Computed values

r2SCAN+rVV10+SOC run on Y3Ta6ON11 in Cm, far pair finished: density of electronic states g(E) within roughly 0.4 eV on either side of the Fermi level = 0.211 states/eV per atom
HSE06 run on trigonal BaSrAg2Zn2 in P-3m1, neutral vacant zinc site, calculated in a cell of 24 atoms finished: density of electronic states g(E) within roughly 0.4 eV on either side of the Fermi level = 0.559 states/eV per atom
r2SCAN+SOC run on triclinic La6Bi2AsTe3 in P-1 finished: density of electronic states g(E) within roughly 0.4 eV on either side of the Fermi level = 0.452 states/eV per atom
HSE06 run on 1T-titanium(IV) selenide, silicon substitutional on selenium, 1 of 18 replaced finished: density of electronic states g(E) within roughly 0.4 eV on either side of the Fermi level = 0.202 states/eV per atom
PBEsol run on K2HfNbO6 in Fm-3m, Cs substituting for K, 1 in 8 finished: density of electronic states g(E) within roughly 0.4 eV on either side of the Fermi level = 0.530 states/eV per atom
PBEsol run on hexagonal Ti3IrPdIn3 in P-6 finished: density of electronic states g(E) within roughly 0.4 eV on either side of the Fermi level = 0.745 states/eV per atom
HSE06 run on tetragonal Mo2NiAl5 in P4/mmm, neutral vacant nickel site, calculated in a cell of 32 atoms finished: density of electronic states g(E) within roughly 0.4 eV on either side of the Fermi level = 0.151 states/eV per atom, spin polarisation in the vicinity of the Fermi level = -10.82 %, total magnetic moment per cell = 2.064 Bohr magnetons, maximum local spin moment = 0.899 Bohr magnetons
r2SCAN+D3(BJ)-ATM run on tetragonal ZrCuAl2 in P4/mmm finished: density of electronic states g(E) within roughly 0.4 eV on either side of the Fermi level = 0.377 states/eV per atom
HSE06 run on L12 Fe3Ga in Pm-3m, mercury substitutional on gallium, x_Hg = 12.5% (remark: doubtful: the cells may be in different spin or electronic states, so their differences needn't come from the stated change) finished: density of electronic states g(E) within roughly 0.4 eV on either side of the Fermi level = 0.453 states/eV per atom, spin polarisation in the vicinity of the Fermi level = -40.49 %, total magnetic moment per cell = 69.67 Bohr magnetons, maximum local spin moment = 3.123 Bohr magnetons
r2SCAN+SOC run on trigonal RhNiP in P31m finished: density of electronic states g(E) within roughly 0.4 eV on either side of the Fermi level = 0.435 states/eV per atom
MS1 run on ZrTi3N4 in I4/mmm, C substituting for N (next to 4 Ti and 2 Zr), 1 in 16 finished: density of electronic states g(E) within roughly 0.4 eV on either side of the Fermi level = 0.396 states/eV per atom
r2SCAN run on orthorhombic Ca2AgC in Cmcm finished: density of electronic states g(E) within roughly 0.4 eV on either side of the Fermi level = 0.600 states/eV per atom
PBEsol run on hexagonal MnCoGe in P6_3/mmc, vanadium substitutional on germanium, 1 of 12 replaced (remark: doubtful) finished: density of electronic states g(E) within roughly 0.4 eV on either side of the Fermi level = 0.839 states/eV per atom, spin polarisation in the vicinity of the Fermi level = -15.06 %, total magnetic moment per cell = 31.47 Bohr magnetons, maximum local spin moment = 2.498 Bohr magnetons
r2SCAN run on tetragonal W2Ir9Pt in P4/mmm, neutral iridium-on-platinum antisite, calculated in a cell of 48 atoms finished: density of electronic states g(E) within roughly 0.4 eV on either side of the Fermi level = 0.638 states/eV per atom
r2SCAN+SOC run on Ba2PtAs2 in C2/m, Si substituting for As (3-fold site), 1 in 12 finished: density of electronic states g(E) within roughly 0.4 eV on either side of the Fermi level = 0.387 states/eV per atom
HSE06 run on monoclinic Ca3Pt4Si2 in C2/m, arsenic substitutional on silicon, 1 of 6 replaced finished: density of electronic states g(E) within roughly 0.4 eV on either side of the Fermi level = 0.366 states/eV per atom
LDA run on monoclinic ScCu5Ga7 in Cm finished: density of electronic states g(E) within roughly 0.4 eV on either side of the Fermi level = 0.270 states/eV per atom
PBEsol run on orthorhombic UCrC2 in Pnma, silicon substitutional on carbon (6-fold site), 1 of 16 replaced finished: density of electronic states g(E) within roughly 0.4 eV on either side of the Fermi level = 0.989 states/eV per atom
PBEsol run on Mg4VN4 in P-43m, C substituting for N, 12.5% C finished: density of electronic states g(E) within roughly 0.4 eV on either side of the Fermi level = 0.261 states/eV per atom, spin polarisation in the vicinity of the Fermi level = 56.62 %, total magnetic moment per cell = 1 Bohr magnetons, maximum local spin moment = 0.883 Bohr magnetons
LDA run on GeTiTe3, sheet finished: density of electronic states g(E) within roughly 0.4 eV on either side of the Fermi level = 0.712 states/eV per atom, spin polarisation in the vicinity of the Fermi level = 25.75 %, maximum local spin moment = 0.333 Bohr magnetons
r2SCAN+rVV10 run on Nb5CrCN5 in Pm, Hf substituting for Nb (site 2 of 5), 1 in 10 (remark: not the ground state) finished: density of electronic states g(E) within roughly 0.4 eV on either side of the Fermi level = 0.369 states/eV per atom, spin polarisation in the vicinity of the Fermi level = 4.36 %, maximum local spin moment = 2.755 Bohr magnetons
r2SCAN run on tetragonal Ru2Ni3CuAl6 in P4mm, neutral nickel-on-copper antisite, calculated in a cell of 48 atoms finished: density of electronic states g(E) within roughly 0.4 eV on either side of the Fermi level = 0.421 states/eV per atom
HSE06 run on tetragonal ScGeSe in P4/nmm, neutral selenium self-interstitial, calculated in a cell of 24 atoms finished: density of electronic states g(E) within roughly 0.4 eV on either side of the Fermi level = 0.146 states/eV per atom
LDA run on orthorhombic Ni2SnSb in Pbcm finished: density of electronic states g(E) within roughly 0.4 eV on either side of the Fermi level = 0.501 states/eV per atom